First-principles data

Co4PdAl5 (P4/mmm), (110) surface, 4.0 Å film
functional: GGA-PBEsol
work function: 4.84 eV

VO2 (I4/m)
functional: r²SCAN
density of states within about 0.4 eV of the Fermi level: 0.397 states/eV per atom
spin polarisation near the Fermi level: 99.97 %
largest spin moment on one atom: 0.921 μB

CsSnBiI6 (P-31c)
functional: r²SCAN
electron effective mass: 0.66 electron masses

Ag$_2$Zn$_3$Ga$_2$(100) surface (C2/m), 8.6 Å thin film
functional: HSE
remark: doubtful
density of states within about 0.2 eV of the Fermi level: 0.262 states/eV per atom

Ga$_6$AsSb$_5$ (R3), Si$_{Ga}$ (site 4 of 4), site fraction 1/12
functional: r²SCAN+rVV10
substitution energy: 1.47 eV

PtPdZn4 (C2/m)
functional: PET-MAD-S 1.6 (machine-learned potential)
bulk modulus: 123 GPa

LaZr$_2$Ga$_2$ (I4/mmm), Ga$_{Zr}^{0}$, supercell size: 25 atoms
functional: GGA-PBEsol
density of states within about 0.4 eV of the Fermi level: 1.020 states/eV per atom

W$_3$AgRh$_8$ (P1), closely spaced dopants
functional: HSE
remark: doubtful: it includes the strain energy of another functional's geometry
interaction energy of the pair (negative for attraction): -0.123 eV

YRhAu$_2$ (P4/mmm), V$_{Y}^{0}$, supercell size: 32 atoms
functional: r²SCAN
mean outward shift of the defect site's first shell of neighbours: -0.082 Å
largest shift of a host atom: 0.134 Å

Hf$_4$VC$_5$(001) surface (I4/mmm), 11.2 Å thin film
functional: GGA-PBEsol
work function: 4.00 eV

Sc$_6$Al$_2$O (Fm-3m)
functional: HSE
remark: doubtful: it includes the strain energy of another functional's geometry
formation energy: -0.93 eV per atom

Zr$_3$O, slab cut parallel to the (11-20) plane, around 11 angstroms thick, outermost zirconium swapped out for titanium
functional: MVS
remark: doubtful
work function: 3.29 eV